Simulation summary

Task: estimate the r²SCAN result for carbon substituting for silicon adjacent to the hydrogen interstitial in beta-Si3N4 (P63/m) (net charge -3 e) (remark: such values missed their lab check).
Answer: N 1s initial-state CLS (binding-energy scale, perfect-crystal reference) of one atom at a distance of 3.2 Å from the defect centre -1.60 eV, N 1s initial-state CLS (binding-energy scale, perfect-crystal reference) of one atom at a distance of 3.4 Å from the defect centre -1.31 eV, initial-state N 1s BE shift vs. pristine bulk (one atom at 4.1 Å from the defect center, lower-valued of 2 distinct environments there) -2.23 eV and N 1s BE shift vs. defect-free bulk in the initial-state approximation (single atom 4.1 Å from the defect centre, higher-valued of 2 environments at this distance) -2.03 eV

Task: estimate the r²SCAN result for titanium substituting for aluminum adjacent to the hydrogen interstitial in wurtzite AlN (P63mc) (net charge 0 e) (remark: such values missed their lab check).
Answer: mean N 1s BE shift vs. defect-free bulk in the initial-state approximation (2 atoms 1.9 Å from the defect centre, lower-valued of 2 groups at this distance) 0.21 eV, N 1s BE shift vs. defect-free bulk in the initial-state approximation (single atom 1.9 Å from the defect centre, higher-valued of 2 environments at this distance) 0.38 eV, N 1s BE shift vs. the defect-free crystal in the initial-state approximation (single atom 2.9 Å from the defect centre, 3rd highest in value of 3 environments at this distance) -0.29 eV, mean initial-state N 1s binding energy shift from the pristine crystal for 2 atoms at 2.9 Å from the defect centre, 2nd highest in value of 3 inequivalent sets there -0.09 eV, initial-state N 1s BE shift vs. pristine bulk (one atom at 2.9 Å from the defect center, highest-valued of 3 distinct environments there) 0.11 eV and N 1s initial-state CLS (binding-energy scale, perfect-crystal reference) of one atom at a distance of 3.5 Å from the defect centre 0.19 eV